{"compound": "Cd₃Hg₃Be₅ZnS₁₂", "space_group": "P31m", "method": "GLLB-SC", "hole effective mass mh* harmonically averaged over directions [mₑ]": 0.541}
{"compound": "ordered Sr₀.₅Ca₀.₅PbO₃", "space_group": "I4̄2m", "method": "optB88-vdW", "remark": "doubtful", "hole effective mass mh* harmonically averaged over directions [mₑ]": 1.179}
{"compound": "ordered Mg₀.₅Zn₀.₅S₀.₆₂₅Se₀.₃₇₅", "space_group": "R3m", "system": "-1% biaxial strain in the (0001) plane", "method": "PBEsol", "hole effective mass mh* harmonically averaged over directions [mₑ]": 0.423, "energy difference ΔE with respect to the unstrained lattice [meV per atom]": 1.663, "⟨σ∥⟩ (tension positive) [GPa]": -1.167}
{"compound": "ordered Rb₀.₅Li₀.₅TaO₃", "space_group": "R32", "method": "PBEsol", "hole effective mass mh* harmonically averaged over directions [mₑ]": 1.876}
{"compound": "Cs2CdSnBr5Cl", "space_group": "Amm2", "method": "PBE+D3", "hole effective mass mh* harmonically averaged over directions [mₑ]": 0.236}
{"compound": "LiInHf₂O₆", "space_group": "R3", "method": "PBEsol", "hole effective mass mh* harmonically averaged over directions [mₑ]": 1.732}
{"compound": "demicheleite-(Cl) (bismuth sulfide chloride)", "system": "+1% biaxial strain in the (001) plane, other dimensions held", "method": "PBE+D3(BJ)", "hole effective mass mh* harmonically averaged over directions [mₑ]": 0.798, "energy difference ΔE with respect to the unstrained lattice [meV per atom]": 0.843, "⟨σ∥⟩ (tension positive) [GPa]": 0.646}
{"compound": "SrPbTi₂O₆", "space_group": "P4/mmm", "system": "-1% uniaxial strain along [001]", "method": "r2SCAN", "remark": "doubtful", "hole effective mass mh* harmonically averaged over directions [mₑ]": 1.637}